| Compound | Symmetry | System | Theory | Remark | Result |
|---|---|---|---|---|---|
| monoclinic hafnium oxide | P2₁/c | point defect Nᵢ | G0W0 from r2SCAN + r2SCAN relaxation energies | a lower state may be missing; a charge may not be stable; the host's gap may be too narrow; not converged with the cell's size; not checked against measurements | transition level above valence band (0/-1) 2.61 eV |
| Rh(cyclo[C(CHCH₃)CHCHCHCH])(chd)* → Rh(chd)* + cyclo[C(CHCH₃)CHCHCHCH]* on Rh(211) | - | chd: 1,3-cyclohexadiene | harmonic transition-state theory on optB88-vdW//rev-vdW-DF2 | the same calculation in rev-vdW-DF2 missed its lab check on barriers | log10 of the forward rate constant in s⁻¹ (200 °C) 8.1; log10 of the forward rate constant in s⁻¹ (300 °C) 8.9; log10 of the forward rate constant in s⁻¹ (400 °C) 9.4; log10 of the backward rate constant in s⁻¹ (300 °C, per site at unit coverages) 3.0 |
| α-cristobalite SiO2(101) with 4.9 Si-CH3 per nm² | - | C atom (in C5H8O2; bonded to O and 2 C, and to C of the surface) of reacted acetylacetone (enol) (turned into C6H11O2 (with CH3 from the slab, on Si)), coverage 0.61 per nm² | HSE06 ΔSCF on r2SCAN+rVV10 geometries | its lab check passed, but had no case like this; other products may be lower | core-level C 1s binding energy (from the vacuum level of the adsorbate-free surface, calibrated to one measured line) 291.76 eV |
| body-centered cubic tungsten | - | geometry optimized at the r²SCAN level | HSE06 hybrid DFT | - | mean Fermi velocity 11.5 ×10⁵ m/s |
| H atom elimination from SiH₂(NH₂)₂ upon gas-phase electron capture to leave the SiH(NH₂)₂⁻ anion | - | - | ωB97M-V//ωB97X-D3(BJ) | not checked against measurements | thermochemical threshold energy at 0 K 3.12 eV |
| a-In–Ga–Zn–O with cation ratio In:Ga:Zn = 2:2:1 | - | In atom (bonded to 6 O; 2.93 Å from the defect) at interstitial H (charge -1; as a hydroxyl; nearest metals In at 2.6 Å, In at 2.8 Å, In at 2.9 Å, Ga at 3.0 Å and In at 3.1 Å) | r2SCAN meta-GGA | not checked against measurements; a learned potential made the glass; the structure isn't a minimum in HSE06; metals trap two of the electrons, and in HSE06 such forms are almost never as stable as charge +1; includes a lasting rearrangement of the glass; without the cell's charged background, about 0.2 eV higher per unit of positive charge; with the core hole its sign may differ | initial-state In 1s binding-energy shift (relative to its element's mean in the defect-free film) 0.20 eV; initial-state In 1s binding-energy shift (relative to the same atom without the defect) 0.44 eV |
| gaseous PtBr2(CO)2 | - | name: dibromodicarbonylplatinum | binary-encounter-Bethe (BEB) theory on Hartree-Fock orbitals with an ωB97M-V threshold | not checked against measurements; Hartree-Fock's electronic state may differ from DFT's | electron-impact ionization rate coefficient (Maxwellian electrons, kT = 2 eV) 5.9e-16 m³/s; electron-impact ionization rate coefficient (Maxwellian electrons, kT = 3 eV) 4.5e-15 m³/s; electron-impact ionization rate coefficient (Maxwellian electrons, kT = 5 eV) 2.7e-14 m³/s; electron-impact ionization rate coefficient (Maxwellian electrons, kT = 10 eV) 1.3e-13 m³/s |
| gaseous NiBr(NH2) | - | name: amidobromonickel | B2GP-PLYP-D3(BJ)//ωB97X-D3(BJ) | the singlet is spin-contaminated, so the true gap is probably about twice this | electronic energy of the singlet relative to the triplet 0.62 eV |
| amorphous InGaZnO₄ generated with a cooling rate of 270 K/ps | - | Zn atom (neighbours O at 1.97, 2.01 and 2.01 Å; H at 1.80 Å; nearest metal Ga at 2.78 Å; 1.8 Å from the defect) at an O vacancy holding one H (charge +1; as H on metal; the missing O was bonded to 1 In, 1 Ga and 1 Zn; nearest metals Ga at 1.8 Å, Zn at 1.9 Å, In at 2.2 Å, Zn at 3.2 Å and Ga at 3.2 Å) | LAK on r2SCAN geometries | such values missed their lab check; a learned potential made the glass | quadrupole coupling C_Q of ⁶⁷Zn -20.5 MHz; field-gradient asymmetry η 0.75 |
| silicon impurity at the CSL Σ5 (210)[001] symmetric tilt boundary in fcc iridium | - | 0.83 nm² per solute atom | r2SCAN meta-GGA | not checked against measurements; the fracture surfaces are metastable | free-surface segregation energy from a substitutional site in bulk Ir (negative if bound) (solute at its most stable site on either fracture surface) -2.33 eV |
| bond scission of adsorbed SiI₂CH₃ that gives CH₃* and SiI₂* on Si-terminated WSi₂(112) with the tetragonal crystal structure | - | - | harmonic transition-state theory on optB88-vdW//rev-vdW-DF2 | the same calculation in rev-vdW-DF2 missed its lab check on barriers; a pose with a barely broken bond is lower; only an estimate, as no saddle converged | log10 of the backward rate constant in s⁻¹ (300 °C, per site at unit coverages) 0.7 |
| electron-impact ion-pair formation from gas-phase InCl₃(AsH₃) giving InCl₂(AsH₃)⁺ and Cl⁻ | - | - | PBE0-D3(BJ)//ωB97X-D3(BJ) | not checked against measurements | thermochemical threshold energy at 0 K 7.33 eV |
| 5-layer stack of WSe2 in AbA CaC AcA CaC AcA stacking | - | stacking written from the bottom layer up, anion sites capitalized | r2SCAN+rVV10 | not checked against measurements | valence band maximum relative to the vacuum above (at Γ) -5.067 eV; share of the valence band maximum on layer 1 from the bottom 8 %; share of the valence band maximum on layer 2 from the bottom 28 %; share of the valence band maximum on layer 3 from the bottom 36 %; share of the valence band maximum on layer 4 from the bottom 23 %; share of the valence band maximum on layer 5 from the bottom 5 % |
| the gas-phase dissociative ionization e⁻ + NiH(acac) → Ni(acac)⁺ + H + 2 e⁻ | - | acac: acetylacetonato | ωB97M-V//ωB97X-D3(BJ) | not checked against measurements | thermochemical threshold energy at 0 K 9.61 eV |
| HfO₂ (polar orthorhombic Pca2₁) doped with Mg on 3.12% of the cation sublattice and charge-balanced by vacancies on 1.56% of O sites | - | (111) film, +3% biaxial strain, Hf₃₁MgO₆₃ SQS cell, single domain, axis 1 = long axis, axis 3 ∥ P (fluorite reference) | r2SCAN meta-GGA | not checked against measurements | piezoelectric constant e31 -4.73 C/m²; piezoelectric constant e32 -2.48 C/m²; piezoelectric constant e15 -0.67 C/m²; piezoelectric constant e24 0.48 C/m² |
| gaseous Sc(SiH3)Cl | - | name: chloro(silyl)scandium | ωB97M-V//ωB97X-D3(BJ) | not checked against measurements | adiabatic ionization energy (the cation is rearranged) 6.68 eV |
| F interstitial in amorphous In-Ga-Zn-O (In:Ga:Zn = 1:4:1) | - | fluoride site at q = -1, F–In bond lengths 2.19 and 2.21 Å, Fermi level at the CBM, referenced to ½F₂ | HISS | a learned potential made the glass; not checked against measurements; one site in one model | formation energy (charge -1) -4.53 eV |
| gas-phase ion-pair formation e⁻ + GeMe(NH2) → GeMe⁺ + NH2⁻ + e⁻ | - | - | CCSD(T)//ωB97X-D3(BJ) | not checked against measurements | thermochemical threshold energy at 0 K 10.09 eV |
| wurtzite GaN | P63mc | Cu on Ga's site, charge 0, spin 1, about Cs symmetry, nucleus: N with 3 Ga at 1.91 to 1.95 Å and 1 Cu at 1.96 Å, 1.96 Å from the atom with the most spin, mean of 2 alike | HSE06 hybrid DFT | - | isotropic ¹⁴N hyperfine coupling a 5.93 MHz; axial ¹⁴N hyperfine coupling b (A∥ = a + 2b) 2.93 MHz; quadrupole coupling eQVzz/h of ¹⁴N -0.96 MHz; field-gradient asymmetry η 0.34; net spin on the atom (in its Voronoi cell) 0.152 electrons; net s spin on the atom (in its PAW sphere) 0.006 electrons |
| BN | F-43m | interstitial H, charge +1, Cs symmetry, atom: the defect's H, with 1 N and 1 B as neighbours | r2SCAN meta-GGA | - | single-atom (Einstein) wavenumber (stiffest axis, with all other atoms held) 3424 cm-1; single-atom (Einstein) wavenumber (middle axis, with all other atoms held) 1356 cm-1; single-atom (Einstein) wavenumber (softest axis, with all other atoms held) 728 cm-1 |
| nickel monosilicide | Pnma | randomly located nickel vacancy defects (V_Ni), 12% of Ni sites, equivalent to 6.2 per 100 total lattice sites | LDA on PBEsol geometries | a cell changed shape, which a film might not allow | density of states at the Fermi level 0.28 states/(eV atom) |
| a-In₂O₃ | - | In atom (neighbours O at 2.02, 2.10, 2.14 and 2.22 Å; H at 1.82 Å; nearest metal In at 3.23 Å; 1.82 Å from the defect) at interstitial H (charge -1; as H on metal; nearest metals In at 1.8 Å, In at 1.9 Å, In at 3.2 Å, In at 3.3 Å and In at 3.4 Å) | r2SCAN meta-GGA | such values missed their lab check, which had only other elements; a learned potential made the glass; usually not the lowest form at this charge; includes a lasting rearrangement of the glass | quadrupole coupling C_Q of ¹¹⁵In 281 MHz; field-gradient asymmetry η 0.30 |
| freestanding (011)-oriented Hf₀.₅Zr₀.₅O₂ thin film 8 cation layers thick, cut from the ferroelectric orthorhombic Pca2_1 phase | - | polar direction c, Hf/Zr/Hf/Zr plane sequence, per 37 Å² cell the positive face gains 1 Cl⁻ and the negative face an equal number of H⁺ | r2SCAN+rVV10 | not checked against measurements | mean bond length of Cl bound to 1 cation (at the polarization's positive face) 2.36 Å; mean Bader charge of Cl bound to 1 cation (at the polarization's positive face) -0.64 e; mean bond length of O bound to 2 cations (at the polarization's positive face) 1.98 Å; mean Bader charge of O bound to 2 cations (at the polarization's positive face) -1.25 e; mean bond length of O bound to 3 cations (at the polarization's positive face) 2.10 Å; mean Bader charge of O bound to 3 cations (at the polarization's positive face) -1.29 e |
| one In atom on free-standing monolayer 1T-HfS2 with one S vacancy in the upper face | - | where it lands from above, in a periodic sheet of 47 atoms | r2SCAN+rVV10 | the spin state depends on the k-mesh | highest filled level relative to the vacuum (on the atom's side) -5.00 eV; lowest empty level relative to the vacuum (on the atom's side) -4.91 eV |